Simulation summary

Q: What does LDA give for InY2AlN4 [P3m1] ((0001) plane strained biaxially by -1%)?
A: The orientationally averaged effective hole mass (harmonic average) is 0.459 m_e.

In the lab, AlN (hexagonal, P63mc) shows a formation enthalpy of -1.648 eV/atom (298 K).
Q: What does PBEsol give for AlN [P-6m2] (remark: doubtful)?
A: The E_form is -0.69 eV per atom.

Q: What does PET-MAD-S 1.6 (machine-learned potential) give for LaYCuS4 [I4mm]?
A: The E_form is -1.74 eV per atom.

In experiments on unstrained ZnSe (F-43m), the band gap is 2.8 eV (bulk).
Q: What does PBE give for ZnSe ((001) plane strained biaxially by -3%)?
A: The calculated band gap Eg is 1.15 eV.

Q: What does SevenNet-l3i5 (machine-learned potential) give for Zr2Fe2AsI [R3m] (shear strain of +2.4% between the [1-100] and [0001] directions)?
A: The strain-induced change in total energy is 1.193 meV per atom and the shearing stress is 0.855 GPa.

Q: What does rVV10 give for PbCdPF [P4/nmm] (at the lattice parameters of CaCdPF)?
A: The bulk elastic modulus is 88 GPa.

Q: What does PBEsol give for CoNiGe [P3m1]?
A: The E_form is -0.26 eV per atom.

Q: What does PBEsol give for ZnCr2O4 [Fd-3m] (spins alternating (001) planes)?
A: The magnetic moment is 0.00 μB/atom.